First-principles data

When a (10-11)-oriented surface of Ca10Pt7Si3 (#193) (top layer half a layer of Pt, then Si, Ca, CaPt, Ca, Ca, Ca, Pt, PtSi, Pt, Ca, Ca, Ca, CaPt, Ca, Si, 2 Pt and Si) is calculated with DFT-r2SCAN, the direction-averaged surface stress (tensile positive) is 0.5 N/m. We ran r2SCAN with HSE06 band edges on the point defect Zr_Sb in Sb2(SO4)3 (antimony(III) sulfate) (#14) (lattice site 4e (0.12, 0.2, 0.44), growth environment where the defect forms most readily) and found that its formation energy in the +1 charge state with the Fermi level at the valence band maximum is -1.50 eV, its formation energy in the 0 charge state with the Fermi level at the valence band maximum is 2.66 eV and its formation energy in the -1 charge state with the Fermi level at the valence band maximum is 7.32 eV.